unsaturated Si bond (backing atoms Ge, Ge, Si) in the vicinity of the boundary between HfO2/SiO2 and Si0.75Ge0.25(001) constrained to the Si in-plane lattice parameter, 0.6 Å into the Si0.75Ge0.25 from interface 4, the lower (001) face of Si0.75Ge0.25 against SiO2, total charge +1, reaction: Si-H → bare Si + H in a nearby bond | HISS + transition-state theory with a kT/h prefactor (remark: one path at one site in one model; the same calculation in HSE06 missed its lab check) | log10 of the backward rate constant in s⁻¹, including ZPE correction, at 125 °C 3.4 | log10 of the backward rate constant in s⁻¹, including ZPE correction, at 400 °C 7.5